DFT results

| Formula | System | Functional | Remark | Result |
|---|---|---|---|---|
| hydroxylated w-ZnO(10-10), 3.0 OH_t + 3.0 OH_b + 3.0 H2O per nm² | C atom (in C8H24N4Ta; bonded to 3 H and N; one of 8 alike) of the adsorbed product of the step O-H* + Ta(NMe2)5 → O-Ta(NMe2)4* + HNMe2, coverage 0.75 per nm² | PBEsol ΔSCF on r²SCAN+rVV10 geometries | not checked against measurements; the product may have lower forms | shift of the C 1s binding energy relative to C bonded to 3 H and N in gaseous Ta(NMe2)5 -0.92 eV |
| (10-10)-oriented AlN whose outermost Al atoms each carry one OH and whose outermost N atoms each carry one H | C atom (bonded to 3 H and Ga; one of 3 alike) of intact adsorbed GaMe3, coverage 1.08 per nm² | r²SCAN ΔSCF on r²SCAN+rVV10 geometries | not checked against measurements; the surface is metastable, as it has a lower form | C 1s binding energy shift with respect to C bound to 3 H and one Ga in gaseous trimethylgallium -1.66 eV; initial-state term of the C 1s core-level shift versus C with 3 H and Ga neighbours in GaMe3 vapour -0.62 eV; final-state effect on the carbon 1s binding-energy shift relative to carbon bonded to 3 H and Ga in gas-phase trimethylgallium -1.04 eV |
| bare monoclinic ZrO2(-111) | C atom (bonded to 3 H and O) of intact adsorbed SiMe3(OMe), coverage 0.75 per nm² | PBEsol ΔSCF on r²SCAN+rVV10 geometries | not checked against measurements; at best metastable, as a reacted form is lower | core-level C 1s binding-energy shift relative to C bonded to 3 H and O in gaseous SiMe3(OMe) -0.28 eV |
| sapphire (Al2O3) | (C_{Al}–Si_{Al}) defect complex, charge 0, atom: C with 3 O at 1.50 Å and 1 Al at 2.10 Å, part of the defect | HSE06 ΔSCF on r²SCAN geometries | such values missed their lab check | C 1s BE shift referenced to the carbon-on-aluminum defect with charge +1 -4.57 eV |
| clean (10-10)-oriented GaN surface | C atom (bonded to 3 H and C; one of 2 alike) of intact adsorbed acetylacetone (enol), coverage 1.01 per nm² | HSE06 ΔSCF on r²SCAN+rVV10 geometries | not checked against measurements; at best metastable, as a reacted form is lower | core-level C 1s binding-energy shift relative to C bonded to 3 H and C in gaseous Hacac, a mean over 2 such atoms -1.54 eV |
| 4H-SiC/SiO2 heterostructure formed on the polar faces | C atom (bonded to 1 C at 1.52 Å and 3 Si at 1.97 to 1.98 Å; 1.6 Å from the defect's centre; 5.9 Å into the 4H-SiC from the interface at the C face (000-1) of 4H-SiC) at a Si vacancy (charge +2; 6.4 Å into the 4H-SiC from the interface at the C face (000-1) of 4H-SiC) in a stack | r²SCAN ΔSCF on HSE06 geometries | atoms' shifts narrowly missed their lab check; one small model of the interface; atoms move off their sites | C 1s binding energy shift with respect to the average in the interior of defect-free 4H-SiC 1.80 eV |
| β-Si3N4(0001) (6.0 OH/nm², 6.0 NH/nm²) | C atom (bonded to 3 H and Al; one of 3 alike) of intact adsorbed AlMe3, coverage 0.67 per nm² | PBEsol ΔSCF on r²SCAN+rVV10 geometries | not checked against measurements; the surface is metastable, as it has a lower form | C 1s XPS chemical shift vs. gas-phase Al(CH3)3 (its C bonded to 3 H and Al) -0.99 eV |
| hydroxylated SnO2(110) surface of rutile carrying 4.7 terminal plus 4.7 bridging OH per nm² | C atom (in C2H6Ga; bonded to 3 H and Ga; one of 2 alike) of the adsorbed product of the step O-H* + GaMe3 → O-GaMe2* + CH4, coverage 0.78 per nm² | r²SCAN ΔSCF on r²SCAN+rVV10 geometries | not checked against measurements; the product may have lower forms | C 1s binding energy shift with respect to C bound to 3 H and one Ga in gaseous trimethylgallium -0.95 eV; initial-state term of the C 1s core-level shift versus C with 3 H and Ga neighbours in GaMe3 vapour 0.11 eV; final-state effect on the carbon 1s binding-energy shift relative to carbon bonded to 3 H and Ga in gas-phase trimethylgallium -1.06 eV |
| clean CoSi2(111) with the surface stacking sequence Si/Co/Si | C atom (bonded to 2 H, N and C; one of 4 alike) of intact adsorbed Zr(NEtMe)4, coverage 0.91 per nm² | r²SCAN ΔSCF on r²SCAN+rVV10 geometries | not checked against measurements | core-level C 1s binding-energy shift (relative to C bonded to 2 H, N and C in gaseous Zr(NEtMe)4, after adding the adsorbate-free surface's work function) 0.16 eV |
| adsorbate-free Al(111) | C atom (bonded to 3 H and N; one of 4 alike) of intact adsorbed SiMe2(NMe2)2, coverage 0.91 per nm² | RPBE ΔSCF on r²SCAN+rVV10 geometries | not checked against measurements; the hole is probably overscreened in this small cell | vacuum-referenced C 1s binding-energy shift (work function of the adsorbate-free surface added) vs. gas-phase SiMe2(NMe2)2 (C bonded to 3 H and N) -0.65 eV |
| amorphous InGaZnO4 with a surface OH density of 6.9 nm⁻² | C atom (in C6H17HfN2O; bonded to 3 H and N; C-N 1.45 Å) of the adsorbed product of the step O-Hf(NEtMe)3* + H2O → O-Hf(NEtMe)2(OH)* + HNEtMe (earlier: Hf(NEtMe)4 binds at O-H and loses NEtMe as HNEtMe), coverage 0.86 per nm² | r²SCAN ΔSCF on r²SCAN+rVV10 geometries | not checked against measurements; one small patch, and a learned potential made the glass; the surface is metastable, as it has a lower form; the product may have lower forms | core-level C 1s binding-energy shift relative to C bonded to 3 H and N in gaseous Hf(NEtMe)4, a mean over 4 such atoms -0.99 eV; ΔBE_initial(C 1s) vs. C bonded to 3 H and N in gas-phase Hf(NEtMe)4, 4-atom mean -0.39 eV; C 1s CLS final-state contribution (ref. C bonded to 3 H and N, gaseous Hf(NEtMe)4, mean over 4 such atoms) -0.60 eV |
| Si(100)-(2×1) with every dimer capped by one OH and one H, the OH groups aligned on one side of the row | C atom (in a molecule with no bond to the surface; bonded to N and 2 C; C-N 1.36 Å, C-C 1.39 to 1.41 Å) of intact adsorbed benzotriazole, coverage 0.85 per nm² | r²SCAN ΔSCF on r²SCAN+rVV10 geometries | not checked against measurements; the surface is metastable, as it has a lower form | core-level C 1s binding-energy shift (relative to C bonded to N and 2 C in gaseous benzotriazole, 1.36, 1.39 and 1.41 Å from its heavy neighbours) -0.56 eV; initial-state part of the C 1s shift (relative to C bonded to N and 2 C in gaseous benzotriazole, 1.36, 1.39 and 1.41 Å from its heavy neighbours) 0.62 eV; final-state (screening) part of the C 1s shift (relative to C bonded to N and 2 C in gaseous benzotriazole, 1.36, 1.39 and 1.41 Å from its heavy neighbours) -1.18 eV |
| OH-terminated anatase TiO2(001) (4.7 terminal OH nm⁻²) | C atom (bonded to 3 H and C) of intact adsorbed EtOH, coverage 0.78 per nm² | r²SCAN ΔSCF on r²SCAN+rVV10 geometries | not checked against measurements; the real surface's full reconstruction is left out | C 1s BE shift relative to the free EtOH molecule (C bonded to 3 H and C) -0.25 eV; initial-state part of the C 1s shift (relative to C bonded to 3 H and C in gaseous EtOH) 1.00 eV; final-state (screening) part of the C 1s shift (relative to C bonded to 3 H and C in gaseous EtOH) -1.25 eV |
| amorphous SiO2 with 4.1 OH per nm² | C atom (in a molecule with no bond to the surface; bonded to 3 H and C) of intact adsorbed HNEtMe, coverage 0.69 per nm² | r²SCAN ΔSCF on r²SCAN+rVV10 geometries | not checked against measurements; one small patch, and a learned potential made the glass; the surface is metastable, as it has a lower form; at best metastable, as a reacted form is lower | core-level C 1s binding-energy shift (relative to C bonded to 3 H and C in gaseous HNEtMe) -0.45 eV; initial-state part of the C 1s shift (relative to C bonded to 3 H and C in gaseous HNEtMe) 0.52 eV; final-state (screening) part of the C 1s shift (relative to C bonded to 3 H and C in gaseous HNEtMe) -0.97 eV |
| HfO2(001) (monoclinic, aminated, 3.8 bridging NH2 + 3.8 bridging OH per nm²) | C atom (bonded to 3 H and C; C-C 1.50 Å) of intact adsorbed acetylacetone (enol), coverage 0.95 per nm² | HSE06 ΔSCF on r²SCAN+rVV10 geometries | not checked against measurements; the surface is metastable, as it has a lower form; at best metastable, as a reacted form is lower | C 1s CLS (zero at C attached to 3 H and C in gas-phase acacH, with a heavy-atom bond length of 1.50 Å) -0.58 eV |
| Ir(111) slab with a p(2×2) array of O adatoms in threefold fcc positions (¼ monolayer) | C atom (bonded to 3 H and N; one of 8 alike) of intact adsorbed Hf(NMe2)4, coverage 0.98 per nm² | PBEsol ΔSCF on r²SCAN+rVV10 geometries | not checked against measurements | core-level C 1s binding-energy shift (relative to C bonded to 3 H and N in gaseous Hf(NMe2)4, a mean over 8 such atoms, after adding the adsorbate-free surface's work function) -0.74 eV |
| adsorbate-free Ru(0001) | C atom (bonded to H and 2 C, and to Ru of the surface; one of 4 alike) of intact adsorbed RuCp2, coverage 0.99 per nm² | RPBE ΔSCF on r²SCAN+rVV10 geometries | not checked against measurements; partly dissociated, with a bond stretched by over 18% | vacuum-referenced C 1s binding-energy shift (work function of the adsorbate-free surface added) vs. C bonded to H, 2 C and Ru in gas-phase bis(cyclopentadienyl)ruthenium -1.01 eV |
| O-covered W(110) (0.50 ML, threefold sites, 2×1) | C atom (in C2H6N; bonded to 3 H and N; one of 2 alike) of the adsorbed product of the step Ti(NMe2)4 → Ti(NMe2)3* + NMe2*, coverage 0.88 per nm² | RPBE ΔSCF on r²SCAN+rVV10 geometries | not checked against measurements; the product may have lower forms | core-level C 1s binding-energy shift (relative to C bonded to 3 H and N in gaseous Ti(NMe2)4, a mean over 8 such atoms, after adding the adsorbate-free surface's work function) -0.59 eV |
| adsorbate-free Ta(110) | C atom (in CO; bonded to O, and to 3 Ta of the surface) of reacted CO2 (split into CO (on Ta) and O (on Ta)), coverage 0.81 per nm² | r²SCAN ΔSCF on r²SCAN+rVV10 geometries | not checked against measurements; other products may be lower | C 1s BE shift from C with 2 bonded O neighbors in CO2 vapor (WF of the adsorbate-free surface added) -8.89 eV; carbon 1s chemical shift (initial-state part, relative to carbon bonded to 2 O in CO2 vapour, after adding the work function of the surface without adsorbates) -2.70 eV; final-state (FS) term of the C 1s CLS (ref. C bound to 2 O in CO2 gas, adsorbate-free surface WF added) -6.19 eV |
| adsorbate-free Mo(110) | C atom (in C4H11NSi; bonded to 2 H, N and C) of reacted SiH3(NEt2) (split into C4H11NSi (on Mo) and 2 × H (on Mo)), coverage 0.89 per nm² | RPBE ΔSCF on r²SCAN+rVV10 geometries | not checked against measurements; other products may be lower | core-level C 1s binding-energy shift (relative to C bonded to 2 H, N and C in gaseous SiH3(NEt2), after adding the adsorbate-free surface's work function) -1.04 eV |
| gaseous trimethylamine (NMe3) | C atom (bonded to 3 H and N; one of 3 alike), isolated molecule | all-electron r²SCAN ΔSCF on r²SCAN+rVV10 geometries | - | C 1s chemical shift referenced to the carbon atom bonded to 4 H in the free CH4 molecule 0.42 eV |
| adsorbate-free Cu(100) | C atom (bonded to H, 2 C and Hf; one of 5 alike) of intact adsorbed HfCp(NMe2)3, coverage 0.99 per nm² | r²SCAN ΔSCF on r²SCAN+rVV10 geometries | not checked against measurements; the hole is probably overscreened in this small cell; a charge-transfer final state, so the main line may lie higher | core-level C 1s binding-energy shift (relative to C bonded to H, 2 C and Hf in gaseous HfCp(NMe2)3, after adding the adsorbate-free surface's work function) 0.15 eV; final-state (screening) part of the C 1s shift (relative to C bonded to H, 2 C and Hf in gaseous HfCp(NMe2)3, after adding the adsorbate-free surface's work function) -1.64 eV |
| Si0.5Ge0.5(100)-2×1 with 1 ML of H (one on every dimer atom) | C atom (in C9H17N2Zr; bonded to 3 H and N; one of 4 alike) of the adsorbed product of the step Si-H* + ZrCp(NMe2)3 → Si-Zr(C5H5)(NMe2)2* + HNMe2, coverage 0.82 per nm² | PBEsol ΔSCF on r²SCAN+rVV10 geometries | not checked against measurements; one random arrangement of the alloy; the product may have lower forms | ΔE_B(C 1s) vs. gas-phase CpZr[N(CH3)2]3 (C bonded to 3 H and N) -0.40 eV |
| bare diamond(100), with symmetric dimers (2×1) | C atom (in C2H3O2; bonded to 2 O and C, and to C of the surface) of reacted acetic acid (split into C2H3O2 (on C) and H (on C)), coverage 0.99 per nm² | HSE06 ΔSCF on r²SCAN+rVV10 geometries | not checked against measurements; other products may be lower | C 1s core-electron binding energy shift (ΔCEBE) relative to C bound to 2 O and C in an isolated AcOH molecule -2.15 eV |